First-principles data

r2SCAN+rVV10 with HSE06 band edges predicts that a LuTaO$_{4}$(010)/SrZn$_{2}$As$_{2}$(0001) stack has a valence band discontinuity ΔE$_{v}$ (positive if higher in LuTaO$_{4}$) of -4.34 eV and a conduction band discontinuity ΔE$_{c}$ (positive if higher in LuTaO$_{4}$) of 0.28 eV.
r2SCAN+rVV10 with HSE06 band edges gives a Ge$_{2}$Sb$_{2}$Te$_{5}$(0001)/GeS(100) stack a valence band discontinuity ΔE$_{v}$ (positive if higher in Ge$_{2}$Sb$_{2}$Te$_{5}$) of 0.36 eV and a conduction band discontinuity ΔE$_{c}$ (positive if higher in Ge$_{2}$Sb$_{2}$Te$_{5}$) of -1.00 eV.